Computed values

DD-PBE0 on HSE06 geometries gives the Sc_Hf–Mg_Hf center in o-hafnia [Pca21] (charge 0, spin 1/2, about C1 symmetry, nucleus: Hf with 7 O at 2.07 to 2.23 Å, 2.12 Å from the atom with the most spin) (remark: a lower, rearranged state exists; the electron may be partly the host's own) a Voronoi spin population of the atom of -0.012 electrons.